Simulation summary

With LDA, we obtain for monoclinic lanthanum orthotantalate (-0.5% uniaxial deformation along [010]) a direction-averaged hole mass m_h (harmonic mean) of 1.754 mₑ, an energy difference ΔE with respect to the unstrained lattice of 0.196 meV per atom and a tension-positive uniaxial stress of -1.040 GPa.
Calculations on trigonal Al4TeSe2S in P3m1 (biaxially strained by +1.5% in the (0001) plane) with GW (G0W0@PBE) yield a calculated bandgap of 1.80 eV.
Calculations on trigonal ordered Hg0.5Zn0.5Se in P3m1 (+1% uniaxial deformation along [0001]) with PBE yield an energy difference ΔE with respect to the unstrained lattice of 0.554 meV per atom and a tension-positive uniaxial stress of 0.647 GPa.
Calculations on tetragonal Sn3Sr2BaO9 in P4/mmm with SevenNet-l3i5 (machine-learned potential) yield a heat of formation of -2.18 eV/atom.
With PET-OMAD-S (machine-learned potential), we obtain for orthorhombic Cd4Se2STe in Pmm2 (+3% uniaxial deformation along [100]) an energy difference ΔE with respect to the unstrained lattice of 3.500 meV per atom and a tension-positive uniaxial stress of 1.292 GPa.
Calculations on monoclinic FeBi2RuO6 in C2/m with PBE (remark: doubtful: it includes the strain energy of another functional's geometry) yield a heat of formation of -0.91 eV/atom.
Calculations on CaMn2O3 in P21/m with PBE+U yield a lattice constant a of 3.174 Å, a lattice parameter b of 9.287 Å, a lattice parameter c of 5.916 Å and a β angle of the conventional unit cell of 90.60 °.
Calculations on monoclinic NiPt2Co in Cm with PET-OMat-S (machine-learned potential) yield an atomic volume of 13.4 A^3/atom.
Calculations on NaMnO2 in P-1 (-1.2% biaxial strain in the (001) plane) with PBEsol yield a d_max from Na to its first coordination shell of 2.396 Å and a strain component in the direction normal to (001) of 0.689 %.
With PET-OMAD-S (machine-learned potential), we obtain for orthorhombic PtPdSi2 in Pmn21 (biaxially strained by +2% in the (001) plane) an energy difference ΔE with respect to the unstrained lattice of 8.037 meV per atom and an average in-plane stress (tensile positive) of 4.422 GPa.
With revPBE, we obtain for tetragonal Hf2SrCaO6 in P4/mmm (remark: doubtful) a direction-averaged hole mass m_h (harmonic mean) of 1.276 mₑ.
Calculations on In5AlBi6 in P-4m2 with PBEsol yield an atomic volume of 28.7 A^3/atom.